DFT results

According to WC, Be (P63/mmc) has a density of electronic states g(E) within roughly 0.4 eV on either side of the Fermi level of 0.067 states/eV per atom.

According to GGA-PBE, C substituting for N (next to 3 Mo and 3 Nb) in TiNb2MoN4 (P-3m1) (25% C) has a density of electronic states g(E) within roughly 0.4 eV on either side of the Fermi level of 0.458 states/eV per atom.

At the r2SCAN meta-GGA level, GaLi2Rh (F-43m) shows a density of electronic states g(E) within roughly 0.4 eV on either side of the Fermi level of 0.311 states/eV per atom.

According to r2SCAN meta-GGA, S4Sn3Te4Ti (R3m) has a density of electronic states g(E) within roughly 0.4 eV on either side of the Fermi level of 0.357 states/eV per atom.

According to vdW-DF-cx, a neutral nitrogen-site vacancy in rock-salt zirconium(III) nitride (Fm-3m) (32-atom supercell) has a density of electronic states g(E) within roughly 0.4 eV on either side of the Fermi level of 0.360 states/eV per atom.

At the GGA-PBEsol level, a neutral germanium-site vacancy in GeSi4Sn3 (P2) (32-atom supercell) shows a density of electronic states g(E) within roughly 0.4 eV on either side of the Fermi level of 0.209 states/eV per atom.

According to GGA-PBEsol, neutral germanium on the silicon site (site 2 of 2) in GePd4Si (P-6) (36-atom supercell) has a density of electronic states g(E) within roughly 0.4 eV on either side of the Fermi level of 0.218 states/eV per atom.

At the LAK level, an oxygen-for-carbon substitution in C2Mo3N2Ti (P-3m1) (25% O substitution) shows a density of electronic states g(E) within roughly 0.4 eV on either side of the Fermi level of 0.389 states/eV per atom.

At the GGA-PBEsol level, a neutral Ge vacancy in Co3NiGeSi3 (R3) (32-atom cell) shows a density of electronic states g(E) within roughly 0.4 eV on either side of the Fermi level of 0.386 states/eV per atom.

According to r2SCAN meta-GGA, a mercury-for-silver substitution (9-fold site) in Ag4In6Rb (P-6m2) (25% Hg substitution) has a density of electronic states g(E) within roughly 0.4 eV on either side of the Fermi level of 0.331 states/eV per atom.

At the GGA-PBEsol level, a gold-for-nickel substitution in Ni2In-type GeMnNi (25% Au substitution) shows a density of electronic states g(E) within roughly 0.4 eV on either side of the Fermi level of 0.594 states/eV per atom, a spin polarization near the Fermi level of -18.10 %, a total spin moment ms of the cell of 12.9 Bohr magnetons and a maximum local spin moment of 3.862 Bohr magnetons.

According to r2SCAN meta-GGA, an indium-for-aluminum substitution (site 7 of 8) in Al12Hf3Sc (P4mm) (1 in every 24 substituted) has a density of electronic states g(E) within roughly 0.4 eV on either side of the Fermi level of 0.262 states/eV per atom.

At the optB88-vdW level, a sheet of TaMoSe4 (remark: doubtful) shows a density of electronic states g(E) within roughly 0.4 eV on either side of the Fermi level of 0.513 states/eV per atom.

According to GGA-PBE, a neutral Al-on-Pt antisite in IrPtAl2 (P4/mmm) (32-atom cell) has a density of electronic states g(E) within roughly 0.4 eV on either side of the Fermi level of 0.278 states/eV per atom.

At the r2SCAN+rVV10 level, Zr6VTe2 (P-62m) shows a density of electronic states g(E) within roughly 0.4 eV on either side of the Fermi level of 0.815 states/eV per atom.

At the GGA-PBE level, neutral oxygen in an interstitial position in Cu3Se2 (Cm) (30-atom supercell) shows a density of electronic states g(E) within roughly 0.4 eV on either side of the Fermi level of 0.547 states/eV per atom.

At the r2SCAN meta-GGA level, As8Mo2NbTa (P1) shows a density of electronic states g(E) within roughly 0.4 eV on either side of the Fermi level of 0.400 states/eV per atom and a mixing enthalpy with respect to Cm NbMoAs4 and Cm TaMoAs4 of -0.227 meV atom⁻¹.

At the revPBE level, Ge2MoSi4W2 (Cm) shows a density of electronic states g(E) within roughly 0.4 eV on either side of the Fermi level of 0.176 states/eV per atom.

According to GGA-PBEsol, Pt8GeSi7 (Pm) has a density of electronic states g(E) within roughly 0.4 eV on either side of the Fermi level of 0.250 states/eV per atom.

At the GGA-PBEsol level, an indium-for-molybdenum substitution in MoC (molybdenum monocarbide) (P63/mmc) (1 in every 18 substituted) shows a density of electronic states g(E) within roughly 0.4 eV on either side of the Fermi level of 0.380 states/eV per atom.

According to GGA-PBEsol, neutral tantalum on the molybdenum site in Mo3Ta (R-3m) (32-atom supercell) has a density of electronic states g(E) within roughly 0.4 eV on either side of the Fermi level of 0.524 states/eV per atom.

According to DFT-LDA, Br substituting for Se in NbMoS3Se (P3m1) (1 in 4) has a density of electronic states g(E) within roughly 0.4 eV on either side of the Fermi level of 0.287 states/eV per atom.

At the PW91 level, a chlorine-for-carbon substitution in C2HfTa (R-3m) (7.14% Cl substitution) shows a density of electronic states g(E) within roughly 0.4 eV on either side of the Fermi level of 0.242 states/eV per atom.

At the GFN1-xTB (tight binding) level, neutral fluorine in an interstitial position in C2Si3 (R-3m) (40-atom supercell) shows a density of electronic states g(E) within roughly 0.4 eV on either side of the Fermi level of 0.091 states/eV per atom.